Calculated properties

With HSE06, we obtain for a vacancy of B next to a vacancy of N in h-BN in P63/mmc (remark: the host may rearrange around v_B–v_N(+1)) a transition level ε(+1/0) measured from the VBM of 0.50 eV and a donor ionization energy (+1/0) of 5.05 eV. Calculations on an Al atom occupying a Mg lattice site (Al_Mg) in MgZnSe2 in Pmc21 with r²SCAN+rVV10 with HSE06 band edges yield a transition level ε(+1/0) measured from the VBM of 2.96 eV and a donor ionization energy (+1/0) of 0.04 eV. Calculations on an Al atom occupying a Zn lattice site (Al_Zn) in ZnBeTe2 in Pmn21 with r²SCAN+rVV10 with HSE06 band edges yield a zero-phonon line (ZPL) for hole capture at q = -1 of 1.64 eV, a lattice relaxation energy for hole capture by the -1 charge state of 0.64 eV, a photoluminescence peak energy for radiative recombination of a valence-band hole with the defect in charge state -1 of 1.00 eV and a full width at half maximum of the emission band at 300 K for hole capture at charge -1 of 0.44 eV. Calculations on the 2H-YCuO2(10-11) surface (terminated by a half layer of Y over O, from the bulk band edges) with HSE06 yield an ionization potential (IP) of 3.88 eV. Calculations on the Mg2RuH6(111) surface in Fm-3m (terminated by MgH3 over Ru) with r²SCAN yield a vertical relaxation of surface magnesium (negative towards the centre of the slab) of -0.29 angstrom and a vertical relaxation of surface hydrogen (negative towards the centre of the slab) of 0.11 angstrom. With r²SCAN with HSE06 band edges, we obtain for Cl on S's site in AgPS in Pnma (in the growth that favours it most) a formation energy ΔEf with the Fermi level at the center of the bandgap of 1.11 eV. With HSE06, we obtain for a Pr atom occupying a Cd lattice site (Pr_Cd) in Cu2CdSnTeSe3 in Cm (remark: 4f levels left out) a transition level ε(+1/0) measured from the VBM of 0.60 eV and a donor ionization energy (+1/0) of 0.00 eV. With r²SCAN+rVV10, we obtain for the C13H13AgN4O3S(-111) surface in P-1 (terminated by a half layer of H over CH, from the bulk band edges) an ionization potential (IP) of 5.38 eV. With r²SCAN+rVV10 with HSE06 band edges, we obtain for the Se self-interstitial (Se_i) in YSbSe3 in P21/m (under the most favorable growth conditions for the defect) (remark: further charges may be stable) a formation energy E_f of the defect with charge 0 for a Fermi level at the top of the valence band of 1.07 eV, a formation energy E_f of the defect with charge -1 for a Fermi level at the top of the valence band of 2.27 eV and a formation energy E_f of the defect with charge -2 for a Fermi level at the top of the valence band of 2.57 eV. With r²SCAN, we obtain for the CaNiGa6(001) surface in P4/mmm (terminated by Ga over 2 Ga) a vacuum work function of 4.73 eV. With HSE06, we obtain for a C atom occupying a P lattice site (C_P) in Ga3AlP4 in P-43m an acceptor ionization energy (0/-1) of 0.08 eV and a transition level ε(0/-1) measured down from the CBM of 2.22 eV. With r²SCAN, we obtain for the (101) surface of SrRu2SiP in I4mm (ending in P over Ru) a vacuum work function of 4.34 eV. With r²SCAN with HSE06 band edges, we obtain for a Te-on-Ca antisite (Te_Ca) in tricalcium tellurate in P21/c (Wyckoff site 2a, x = 0, y = 0, z = 0) (remark: further charges may be stable) a free-to-bound emission linewidth at 300 K (electron capture in charge state +4) of 0.64 eV. With r²SCAN, we obtain for the CuInSiS4(100) surface in I-4 (terminated by a half layer of S over S) a vertical relaxation of surface sulfur (negative towards the centre of the slab) of 0.01 angstrom. With r²SCAN, we obtain for the (110) surface of Ta2P in Pnnm (ending in Ta2P over Ta) a vacuum work function of 4.48 eV. With r²SCAN, we obtain for the Y2Bi2O7(10-1) surface in P21 (terminated by O over Bi) an E_surf of 0.70 J/m2. With r²SCAN, we obtain for a neutral Mg monovacancy (V_Mg) in AgMg2AlS4 in I-42m (magnesium chemical potential at its upper limit) a formation energy of the unrelaxed defect of 6.08 eV and a net moment change of 2 μ_B. Calculations on the C40 chromium disilicide(10-11) surface in P6222 (terminated by Si over CrSi, from the bulk band edges) with r²SCAN yield an ionization potential (IP) of 4.70 eV. Calculations on the SrCaPd2Sn4(001) surface in Amm2 (terminated by Sr over 2 Sn) with r²SCAN yield a vacuum work function of 2.46 eV. With r²SCAN with HSE06 band edges, we obtain for a Zn monovacancy (V_Zn) in Zn2Ge2AsP3 in C2 (under the most favorable growth conditions for the defect) (remark: further charges may be stable) a formation energy ΔEf with the Fermi level at the center of the bandgap of 1.48 eV. With r²SCAN, we obtain for the AlSiP3(010) surface in Pnma (terminated by a half layer of P over Al, from the bulk band edges) an electron affinity of 4.59 eV. With HSE06, we obtain for the Ag2CuVTe4(100) surface in P-42m (terminated by a half layer of Ag over 2 Te, from the bulk band edges) an ionization potential (IP) of 4.39 eV. With HSE06, we obtain for a configurationally random alloy of Cu2Cd0.125Zn0.875GeS4 in Pmn21 a computed electronic band gap Eg with SOC included of 1.76 eV and a computed bowing parameter b of the energy gap of 0.01 eV. With r²SCAN with HSE06 band edges, we obtain for a Cu atom occupying a Zr lattice site (Cu_Zr) in monoclinic zirconium(IV) oxide (under the most favorable growth conditions for the defect) a formation energy E_f of the defect with charge -3 for a Fermi level at the top of the valence band of 10.48 eV. With r²SCAN with HSE06 band edges, we obtain for Ca vacancy in Ca3Ga2N4 in C2/c (site 4e at 0 0.1 0.25, in the growth that favours it most) a formation energy E_f of the defect with charge +2 for a Fermi level at the top of the valence band of 3.99 eV, a formation energy E_f of the defect with charge -1 for a Fermi level at the top of the valence band of 4.29 eV and a formation energy E_f of the defect with charge -2 for a Fermi level at the top of the valence band of 4.70 eV. With r²SCAN+rVV10, we obtain for the (001) surface of C22H18CuLu2N2O18 in P-1 (ending in H (out of HO) over O (out of HO) and CO) a magnetization integrated within the sphere around each topmost Cu atom of 0.67 μ_B. With r²SCAN+rVV10, we obtain for the (10-10) surface of Sn3Te2Se in P-3m1 (ending in half a plane of SnSe over SnTe) a mean tensile surface stress (τ11 + τ22)/2 of 0.1 N/m. With r²SCAN, we obtain for the (111) surface of ScPd2Ga in Fm-3m (ending in half a plane of Pd over Sc and, on the other side, ending in half a plane of Pd over Ga) an average surface energy of 1.51 J/m2 and a tensile surface stress averaged over both faces and all in-plane directions of 1.4 N/m. Calculations on H at an interstitial site (H_i) in Hg3Se2Cl2 in I213 with r²SCAN+rVV10 with HSE06 band edges yield a transition level ε(+1/-1) measured from the VBM of 2.36 eV and a transition level ε(+1/-1) measured down from the CBM of 0.52 eV. Calculations on a Ta atom occupying a Mo lattice site (Ta_Mo) in molybdic anhydride in P63/m (equilibrated with the crystal's decomposition phases) with r²SCAN with HSE06 band edges yield a formation energy ΔEf with the Fermi level at the center of the bandgap of 2.04 eV. Calculations on the 1T-silicon ditelluride(01-13) surface (terminated by Te over Si) with r²SCAN+rVV10 yield a vertical relaxation of surface tellurium (negative towards the centre of the slab) of 0.04 angstrom. With HSE06, we obtain for the MnPtS4(100) surface in C2/m (terminated by 2 S over MnPt, from the bulk band edges) an ionization potential (IP) of 6.19 eV.